First-principles data

At the r2SCAN+rVV10 level, the reaction Ti(NMe2)4 → C8H23N4Ti* + H* (by C-H scission; Ti(NMe2)4 = tetrakis(dimethylamido)titanium) at a full inhibitor layer of (dimethylamino)trimethylsilane (bound by SiMe3(NMe2) → SiC5H14N* + ½ H2; 1.9 per nm²), less one molecule per cell, on clean Ru(0001) (1.57 nm² cell) (remark: an unconfirmed saddle; the inhibitors move aside, over an unknown barrier) shows a Bader partial charge on the reacting Ru atom in the transition-state structure of 0.06 e, a Bader partial charge on the reacting C atom in the transition-state structure of 0.21 e and a Bader partial charge on the reacting H atom in the transition-state structure of -0.03 e.